Computed values

crystal, case, method, remark, Zn 2p XPS binding energy shift vs. the mean over Zn atoms in the defect-free film [eV]
amorphous InGaZnO4 quenched at 3 K/ps, "Zn atom (with a share of the trapped electrons; neighbours O at 1.98, 1.99 and 2.05 Å; nearest metal Ga at 2.51 Å; 1.45 Å from the defect) at an O vacancy (charge 0; the missing O was bonded to 2 Ga and 1 Zn; nearest metals Ga at 1.4 Å, Zn at 1.4 Å, Ga at 2.1 Å, Zn at 3.5 Å and Zn at 3.6 Å)", r2SCAN ΔSCF, not checked against measurements; a learned potential made the glass, -0.43
a-InGaZnO (In:Ga:Zn = 2:1:1), "Zn atom (neighbours O at 1.96, 2.00, 2.07, 2.14 and 2.15 Å; nearest metal In at 2.96 Å; 2.23 Å from the defect) at an O vacancy (charge +2; the missing O was bonded to 2 In, 1 Ga and 1 Zn; nearest metals Zn at 2.2 Å, Ga at 2.4 Å, In at 2.4 Å, In at 2.6 Å and Zn at 3.5 Å)", HSE06 ΔSCF on r2SCAN geometries, "not checked against measurements; a learned potential made the glass; without the cell's charged background, about 0.2 eV higher per unit of positive charge", 0.26